First-principles data

formula  symmetry  case  method  remark  result
Na2MgGeO4  P2/m, no. 10  -  r2SCAN+U  -  volume 10.2 Å³/atom
ZnNi9O10  P-1, no. 2  double counting: following, bands: r2scan, kelvin: 600  r2SCAN+DMFT at 600 K with no U on the anions  -  magnetic ions' share of the states at the poorer edge of the gap by DMFT, taken as 0 if there is no gap or a wide band sets it 0.00 %
Mg2Nb2O7  P21/c  -  r²SCAN  -  shear modulus 70 GPa; Young's modulus 180 GPa
YCo2GaC  Cmcm, no. 63  -  r²SCAN  -  magnetic moment 0.00 μB/atom
Mg3WN4  Pmn21  -  AFQMC on cohesion (with the RPA's size correction)  -  cohesive energy by AFQMC 5.144 eV per atom; share of the cohesive energy that comes from correlation 47 %
Na5Ca2Al(PO4)4  Cc, no. 9  (010) surface plane  r²SCAN  -  surface energy 0.78 J/m2
ZrTaC2  R-3m  -  r²SCAN  -  bulk modulus 284 GPa
Y5Mo2O12  C2/m, no. 12  -  r²SCAN  -  density 5.50 g/cm³; energy above competing phases -34 meV/atom; cohesive energy 6.82 eV/atom
NbMoO4  Cmmm, no. 65  (010) surface plane  r²SCAN  -  surface energy 0.91 J/m2
Hg2Cd2TeSe3  C2, no. 5  -  QSGW  -  least direct gap by QSGW 0.97 eV
Fe2VSi  Fm-3m, no. 225  double counting: fixed, bands: r2scan, kelvin: 600  r2SCAN+DMFT at 600 K with a fixed double counting, paramagnetic  -  paramagnet's gap by DMFT 0.0 eV
ZrNbH4  P4/mmm  -  r²SCAN  -  density 6.13 g/cm³; energy above competing phases 11 meV/atom; cohesive energy 4.02 eV/atom; states at Fermi level 0.35 per eV per atom
LiCa2Ge2  C2/m  -  the RPA on formation and cohesion (on r2SCAN's orbitals)  -  cohesive energy by the RPA 3.01 eV per atom; formation energy by the RPA -0.56 eV per atom
Cd5TeSe4  I-4, no. 82  (120) surface plane  r2SCAN+rVV10  -  ionization potential 5.84 eV
Ti2Al  P6_3/mmc, no. 194  -  r²SCAN  -  volume 16.4 Å³/atom
BaSrNI  R-3m, no. 166  (01-18) surface plane  r2SCAN+rVV10  -  ionization potential 3.26 eV
Ba3CrO5  I4/mcm, no. 140  transition: Néel  HSE06 fit to orders, Monte Carlo  -  Néel temperature by the fit to orders in HSE06 4 K
In2GeTe  I-42d  (211) surface  r²SCAN  -  surface energy 0.50 J/m2
Co3Zn2Ge2  R-3m, no. 166  (0001) surface plane  r²SCAN  -  work function 4.08 eV
LiV2N3  P6_3/mcm, no. 193  -  r²SCAN  -  magnetic moment 0.14 μB/atom
TbCoGa4Ge  P4/mmm, no. 123  -  PBEsol+DMFT at 600 K with a fixed double counting, paramagnetic  4f levels left out; 4f moments left out  paramagnet's gap by DMFT 0.0 eV; mass enhancement by DMFT 1.13; electronic heat capacity coefficient γ by DMFT, per formula unit 8.7 mJ/(mol K²); largest instantaneous local moment along one axis by DMFT 1.36 μB; paramagnet's largest lasting local moment along one axis by DMFT 0.13 μB
LaZnTl  P6_3/mmc, no. 194  -  r²SCAN  -  density 8.59 g/cm³; energy above competing phases 45 meV/atom; states at Fermi level 0.42 per eV per atom
Ag3ZrTe4  P-43m  -  r²SCAN  -  density 5.75 g/cm³; energy above competing phases 55 meV/atom; cohesive energy 3.33 eV/atom; states at Fermi level 1.11 per eV per atom
Fe13Ge2  P-1, no. 2  (11-2) surface plane  GGA-PBEsol  -  surface energy 2.49 J/m2
Mn2Sn3O8  C2/m  -  r2SCAN+U  -  shear modulus 44 GPa; Young's modulus 119 GPa
Y5ScN6  C2/m, no. 12  -  HSE  -  calculated band gap 1.07 eV
Mn3Fe5  Cmmm, no. 65  -  r²SCAN  -  volume 12.3 Å³/atom
Ba4BiInO8  Cmmm, no. 65  (111) surface plane  r²SCAN  -  surface energy 0.87 J/m2
calcite-type VBO3  R-3c  -  r2SCAN+DMFT at 600 K, paramagnetic  -  largest instantaneous local moment along one axis by DMFT 2.15 μB; paramagnet's largest lasting local moment along one axis by DMFT 1.98 μB
β-Ge3N4  P63/m  -  AFQMC on cohesion (with the RPA's size correction)  -  cohesive energy by AFQMC 4.67 eV per atom; share of the cohesive energy that comes from correlation 50 %
Ca6N3ClF2  P-3m1  -  HSE  -  calculated least direct gap 3.22 eV
ZnBeO2  Pna2_1, no. 33  -  r²SCAN  -  shear modulus 88 GPa; Young's modulus 228 GPa